Calculated properties

formula	space group	system	method	remark	result	observed
FeBe3	P4/mmm	+1.6% uniaxial strain along [110]	rev-vdW-DF2	not the ground state	volume per atom 8.4 Å^3/atom	-
TaRu3Ge2	P4/mmm, no. 123	-	r2SCAN	-	volume per atom 14.3 Å^3/atom	-
CrB-type YGe	-	-	SevenNet-0 (machine-learned potential)	without LO-TO splitting	highest optical phonon frequency at Γ 154 cm⁻¹	-
MgSn2Te3	P-3m1, no. 164	-	TPSS	-	E_form -0.50 eV atom⁻¹	-
CdHOBr	P63mc	+4.5% biaxial strain in the (0001) plane	PBEsol	without LO-TO splitting	highest optical phonon frequency at Γ 3545 cm⁻¹	-
LaYO2F2	P4mm, no. 99	-	r2SCAN	-	volume per atom 14.7 Å^3/atom	-
MgSbO2F	P21/m, no. 11	+2% axial strain in the [001] direction	HSE06	-	computed direct gap Eg,dir 4.839 eV	-
Mn	R-3m	-1% biaxial strain in the (0001) plane	r2SCAN	-	out-of-plane strain normal to (0001) 0.621 %	-
Ca6Se3O2	C2/m	+0.5% biaxial strain in the (001) plane	PET-MAD-S 1.6 (machine-learned potential)	-	wavenumber of the lowest-lying optical phonon at the Brillouin zone centre (negative if imaginary) 56.39 cm⁻¹	-
RhNi2Co3	P4/mmm, no. 123	-	PBEsol	without LO-TO splitting	highest optical phonon frequency at Γ 273 cm⁻¹	-
InS	C2/m, no. 12	-	HSE06+D3(BJ)	-	computed E_gap 1.49 eV	InS (orthorhombic, Pnnm): band gap = 1.9 eV
PtMnS4	P2/m, no. 10	-	PBEsol+DMFT	not the ground state	largest long-lived d-shell local moment in the paramagnetic state 3.240 μB; maximum instantaneous local moment of a d shell 3.463 μB	-
ZrHf2S2Se4	C2, no. 5	-	rev-vdW-DF2	doubtful: it includes the strain energy of another functional's geometry	E_form -1.47 eV atom⁻¹	-
rhombohedral LiNbO3	R3c, no. 161	-	SevenNet-l3i5 (machine-learned potential)	-	total-energy difference E − E_P4mm -57.77 meV/atom	-
In2Ga2NSb3	P3m1, no. 156	[11-20], [0001] shear strain component = +2.4%	r2SCAN	without LO-TO splitting	highest optical phonon frequency at Γ 508 cm⁻¹	-
ZrGa2	P6/mmm	+4.5% shear strain between [0001] and [11-20]	r2SCAN+SOC	doubtful	average band velocity magnitude at EF 4.624 10⁵ m/s	-
CaMgTe2	R-3m, no. 166	-	LDA	-	E_form -1.31 eV atom⁻¹	-
Ga2BP3	Cmc21, no. 36	-	MS0	-	computed E_gap 1.72 eV	-
ordered In0.25Al0.25Ga0.5P	Amm2, no. 38	lattice parameters set to InAlGa2As4 values	r2SCAN	-	wavenumber of the lowest-lying optical phonon at the Brillouin zone centre (negative if imaginary) 74.86 cm⁻¹	-
KAlGeO4	I-4, no. 82	-	LDA	-	E_form -2.56 eV atom⁻¹	-
AgRhS2	R3m, no. 160	-	LDA	doubtful: it includes the strain energy of another functional's geometry	total-energy difference E − E_R-3m 40.17 meV/atom	-
Fe3GaN	Pm-3m, no. 221	-	PET-OMAD-S (machine-learned potential)	-	aggregate compressional wave velocity VP 7.126 km/s; S-wave velocity of the polycrystalline material 3.973 km/s; Debye temperature from elastic constants 612.3 K	-
Sc3Tl2InS6	C2/m, no. 12	-	PET-MAD-S 1.6 (machine-learned potential)	-	wavenumber of the lowest-lying optical phonon at the Brillouin zone centre (negative if imaginary) -38.10 cm⁻¹	-
MgBeZn2Te4	R3m, no. 160	-2.4% (10-10) biaxial strain	MACE-MPA-0 (machine-learned potential)	-	wavenumber of the lowest-lying optical phonon at the Brillouin zone centre (negative if imaginary) 30.37 cm⁻¹	-